DFT results

* InAlSeTe (space group P3m1, no. 156), +1.6% biaxial strain in the (0001) plane: HSE06@PBE computed electronic band gap 0.80 eV
* ThCr2Si2-type BaCu₂S₂, -2% uniaxial strain along [100]: DFT (PBEsol) (remark: without LO-TO splitting) top zone-centre optical mode 303 cm-1